Simulation summary

Q: What does LAK on r2SCAN geometries give for an In atom (bonded to 5 O; 3.95 Å from the defect) at an O vacancy holding one H (charge +1; as H on metal; the missing O was bonded to 3 In and 1 Zn; nearest metals Zn at 2.0 Å, In at 2.1 Å, In at 2.2 Å, In at 2.8 Å and In at 3.5 Å) in amorphous In-Zn-O with In:Zn = 2:1 (remark: such values missed their lab check, which had only other elements; a learned potential made the glass)?
A: The quadrupole coupling C_Q of ¹¹⁵In is 178 MHz.

Q: What does HSE06 on r2SCAN geometries give for an In atom (bonded to 6 O at 2.15 to 2.30 Å) in amorphous In-Ga-Zn-O (In:Ga:Zn = 2:1:3) (quenched structure 4, no defects) (remark: such values missed their lab check, which had only other elements; a learned potential made the glass)?
A: The quadrupole coupling C_Q of ¹¹⁵In is 169 MHz.

Task: estimate the LAK on r2SCAN geometries result for an In atom (bonded to 6 O; 3.40 Å from the defect) at an O vacancy holding two H (charge +2; as one H on metal and a hydroxyl; the missing O was bonded to 3 Ga; nearest metals Ga at 1.9 Å, Ga at 2.0 Å, Ga at 2.4 Å, In at 3.3 Å and Ga at 3.3 Å) in amorphous In-Ga oxide (In:Ga = 1:1) (remark: such values missed their lab check, which had only other elements; a learned potential made the glass).
Answer: quadrupole coupling C_Q of ¹¹⁵In 191 MHz

Task: estimate the HSE06 on r2SCAN geometries result for an In atom (bonded to 5 O at 2.10 to 2.17 Å) in amorphous In-Ga-O with In:Ga = 2:1 (quenched structure 4, no defects) (remark: such values missed their lab check, which had only other elements; a learned potential made the glass; the sign means little, as η is near 1).
Answer: quadrupole coupling C_Q of ¹¹⁵In -210 MHz